Calculated properties

clean (100) facet of the cubic polymorph of TaN (distorted structure), surface Ta atom (bonded to 5 N, and to O of the adsorbate; 0.6 Å below the adsorbate-free surface's top heavy atom; one of 4 alike) beside intact adsorbed dicobalt hexacarbonyl tert-butylacetylene, coverage 0.65 per nm² by PBEsol ΔSCF on r2SCAN+rVV10 geometries (remark: its lab check passed, but had no case like this; the thin slab distorts; the surface is metastable, as it has a lower form; a lower magnetic state wasn't used; partly dissociated, with a bond stretched by over 18%; the slab is probably too thin, so it may be 0.4 eV off) → Ta 4f7/2 core-level shift with respect to the substrate line -0.01 eV